1. Tl2Ge5S6 [P21]: vdW-DF3-opt2 computed E<sub>g</sub> (freestanding monolayer) 0.61 eV
2. orthorhombic barium silicide: DFT-r2SCAN ρ 3.64 g cm⁻³, energy relative to competing phases -31 meV per atom, cohesive energy (E<sub>coh</sub>) 4.25 eV atom⁻¹ [expt.: density 3.68 g/cm³ (orthorhombic BaSi2 type)]
3. Hg<sub>3</sub>Te<sub>2</sub>Br<sub>2</sub> [I2<sub>1</sub>3]: DFT-HSE06 computed minimum direct band gap 2.66 eV, computed band gap including spin-orbit coupling 2.47 eV [expt.: band gap 2.7 eV (cubic)]
4. YIr<sub>3</sub>B [Pm-3m]: DFT-r2SCAN (remark: with spin-orbit coupling) energy relative to competing phases 70 meV per atom